First-principles data

- aluminum arsenide, O_As defect, total spin moment of 0 μB in the +1 charge state and 1 μB in the 0 charge state: r²SCAN (remark: this method missed its lab check) (0/+1) defect level above the top of the valence band 1.15 eV, (0/+1) defect level below the bottom of the conduction band 0.66 eV
- Fe interstitial in hydrogenated amorphous silicon nitride (a-SiN:H, 20 at.% H), lowest-energy site per supercell, averaged over supercells: DD-PBE0 on r2SCAN geometries (remark: not checked against measurements; the glass is a bond-switching model; the guest binds to a flaw of the glass in some cells) (+2/+3) defect level above the top of the valence band 0.10 eV
- hafnium silicate (No. 141), Feᵢ defect: r2SCAN with HSE06 band edges (remark: a lower state may be missing; less sure for a partly filled d or f shell; the host's gap may be too narrow) (+1/+2) defect level above the top of the valence band 3.54 eV, (+1/+2) defect level below the bottom of the conduction band 3.70 eV, (0/+1) defect level above the top of the valence band 5.16 eV, (0/+1) defect level below the bottom of the conduction band 2.08 eV
- BiSbTe₃ (No. 10), Sn_Te defect, ordered-alloy host, defect on the 2n Wyckoff position with 1 Sb and 2 Bi neighbours (mean distance 3.04 Å): HSE06 (remark: an unsure finite-size correction; spin-orbit coupling matters here, and is left out; a charge may not be stable; this method missed its lab check) (0/+2) defect level above the top of the valence band 0.17 eV, (0/+2) defect level below the bottom of the conduction band 0.47 eV
- HfZrO4 (Cmmm), interstitial Au: G0W0@r2SCAN + r2SCAN relaxation energies (remark: a lower state may be missing; spin-orbit coupling matters here, and is left out; less sure for a partly filled d or f shell; the carriers may be the host's own; the host's gap may be too narrow; not converged with the cell's size; not checked against measurements) (+1/+3) defect level above the top of the valence band 1.71 eV, (-1/+1) defect level above the top of the valence band 3.87 eV
- cubic yttrium oxide, Co_Y defect, lowest-energy configuration for each charge state: HSE06 (remark: not checked against measurements) (-1/0) defect level above the top of the valence band 2.11 eV, shift per unit pressure of the (0/-1) defect level measured from the valence band edge, ET − EV 43 meV/GPa, pressure coefficient of the (0/-1) transition level relative to the conduction band, as depth below the CBM -14 meV/GPa
- ordered Ga₀.₈₇₅Al₀.₁₂₅As (No. 216), Ir_Al defect, chemically ordered alloy: G0W0@r2SCAN + r2SCAN relaxation energies (remark: spin-orbit coupling matters here, and is left out; less sure for a partly filled d or f shell; a lower state may be missing; not converged with the cell's size; not checked against measurements) (0/+1) defect level above the top of the valence band 0.71 eV, (-1/0) defect level above the top of the valence band 1.12 eV
- zinc oxide, nearest-neighbor Ag_Zn–v_O pair, lowest-energy configuration for each charge state: HSE06 (remark: not checked against measurements) (+1/+2) defect level above the top of the valence band 0.26 eV, shift per unit pressure of the (+2/+1) defect level measured from the valence band edge, ET − EV -29 meV/GPa, pressure coefficient of the (+2/+1) transition level relative to the conduction band, as depth below the CBM 45 meV/GPa